Computed values

SrCa₃Se₄ (No. 65); r2SCAN+rVV10; average second-order on-site IFC of Sr atoms 95 N/m; average second-order on-site IFC of Ca atoms 75 N/m; average second-order on-site IFC of Se atoms 84 N/m
AgC₁₂N₂H₈Cl (No. 5); r2SCAN+rVV10 and r2SCAN; wavenumber of the most intense infrared band 867 cm^-1; intensity of the strongest infrared line 191 km/mol; total infrared absorption intensity 1296 km/mol; highest polar LO phonon frequency 3163 cm^-1
Ba₄CaF₁₀ (No. 87); r²SCAN; wavenumber of the most intense infrared band 189 cm^-1; intensity of the strongest infrared line 1178 km/mol; total infrared absorption intensity 3483 km/mol; highest polar LO phonon frequency 365 cm^-1
K2BeO2 (P21/c), at 300 K; r²SCAN; frequency below which phonons contribute 50% of κ_L 50 cm^-1; frequency below which phonons contribute 90% of κ_L 184 cm^-1